Computed values

a-InGaZnO4, O atom (of a hydroxyl; neighbours Ga at 1.87 Å (which has 5 O), In at 2.09 Å (6 O); H at 0.995 Å; 1.0 Å from the defect) at an O vacancy holding two H (charge +2; as one H on metal and a hydroxyl; the missing O was bonded to 2 In, 1 Ga and 1 Zn; nearest metals In at 2.0 Å, Zn at 2.1 Å, Ga at 2.3 Å, In at 2.8 Å and Zn at 3.2 Å); r2SCAN (remark: such values missed their lab check; a learned potential made the glass); ¹⁷O C_Q: 5.99 MHz; EFG asymmetry parameter η: 0.63
amorphous In-Ga-Zn oxide (In:Ga:Zn = 2:3:1), O atom (bonded to 1 In, 1 Ga and 1 Zn; 3.63 Å from the defect) at interstitial H (charge +1; as a hydroxyl; nearest metals Ga at 2.6 Å, Zn at 2.6 Å, Ga at 2.6 Å, Ga at 2.9 Å and Ga at 3.3 Å); HSE06 on r2SCAN geometries (remark: such values missed their lab check; a learned potential made the glass); ¹⁷O C_Q: -5.31 MHz
a-In2O3, O atom (bonded to 4 In at 2.13 to 2.41 Å), sample 4, generated by quenching, no defect introduced; r2SCAN with semicore states (remark: such values missed their lab check; a learned potential made the glass); ¹⁷O C_Q: -1.12 MHz
a-InGaZnO (In:Ga:Zn = 3:1:1), O atom (bonded to 2 In and 1 Ga; to 3 In and 1 Ga without the defect; 2.99 Å from the defect) at interstitial H (charge -1; as a hydroxyl; nearest metals Ga at 2.3 Å, In at 2.5 Å, In at 2.5 Å, In at 2.8 Å and Ga at 2.9 Å); r2SCAN (remark: such values missed their lab check; a learned potential made the glass; it may ionize in a larger cell; metals trap two of the electrons, and in HSE06 such forms are almost never as stable as charge +1; includes a lasting rearrangement of the glass); ¹⁷O C_Q: 3.95 MHz; EFG asymmetry parameter η: 0.27
a-InGaZnO (In:Ga:Zn = 1:1:2), O atom (bonded to 1 Ga and 2 Zn; 3.46 Å from the defect) at interstitial H (charge +1; as a hydroxyl; nearest metals Zn at 2.3 Å, Ga at 2.4 Å, Ga at 2.7 Å, Zn at 2.9 Å and Zn at 3.1 Å); r2SCAN (remark: such values missed their lab check; a learned potential made the glass; includes a lasting rearrangement of the glass; the sign means little, as η is near 1); ¹⁷O C_Q: -3.18 MHz; EFG asymmetry parameter η: 0.91
amorphous In-Ga-Zn oxide (In:Ga:Zn = 4:2:3), O atom (bonded to 1 In and 1 Ga at 1.78 to 2.05 Å), defect-free, quenched sample 4; HSE06 on r2SCAN geometries (remark: such values missed their lab check; a learned potential made the glass); ¹⁷O C_Q: 5.14 MHz
amorphous In-Ga-Zn oxide (In:Ga:Zn = 2:1:1), O atom (bonded to 3 In and 1 Zn at 1.97 to 2.22 Å), defect-free, quenched sample 1; HSE06 on r2SCAN geometries (remark: such values missed their lab check; a learned potential made the glass); ¹⁷O C_Q: -2.13 MHz
a-InGaZnO (In:Ga:Zn = 2:1:2), O atom (bonded to 2 In and 1 Ga; to 2 In, 1 Ga and 1 Zn without the defect; 1.70 Å from the defect) at interstitial H (charge +1; as a hydroxyl; nearest metals Ga at 2.3 Å, Ga at 2.5 Å, Zn at 2.7 Å, Ga at 3.3 Å and In at 3.3 Å); r2SCAN (remark: such values missed their lab check; a learned potential made the glass; includes a lasting rearrangement of the glass); ¹⁷O C_Q: -2.66 MHz; EFG asymmetry parameter η: 0.18
a-InGaZnO (In:Ga:Zn = 3:1:2), O atom (bonded to 2 In and 2 Zn; 3.27 Å from the defect) at an O vacancy (charge +2; the missing O was bonded to 1 In and 2 Zn; nearest metals Zn at 2.2 Å, In at 2.6 Å, Zn at 2.9 Å, Zn at 3.2 Å and In at 3.2 Å); HSE06 on r2SCAN geometries (remark: such values missed their lab check; a learned potential made the glass); ¹⁷O C_Q: -2.00 MHz
gallium zinc oxide (amorphous, 1 Ga per 5 Zn), O atom (bonded to 4 Zn; 2.84 Å from the defect) at interstitial H (charge +1; as a hydroxyl; nearest metals Zn at 2.3 Å, Zn at 2.4 Å, Zn at 2.5 Å, Zn at 2.7 Å and Zn at 3.0 Å); r2SCAN (remark: such values missed their lab check; a learned potential made the glass); ¹⁷O C_Q: -2.45 MHz; EFG asymmetry parameter η: 0.64
a-Ga2O3, O atom (bonded to 3 Ga; 2.63 Å from the defect) at an O vacancy holding one H (charge -1; as H on metal; the missing O was bonded to 3 Ga; nearest metals Ga at 1.7 Å, Ga at 1.9 Å, Ga at 2.2 Å, Ga at 2.7 Å and Ga at 3.2 Å); HSE06 on r2SCAN geometries (remark: such values missed their lab check; a learned potential made the glass; metals trap two of the electrons, and in HSE06 such forms are almost never as stable as charge +1); ¹⁷O C_Q: 6.89 MHz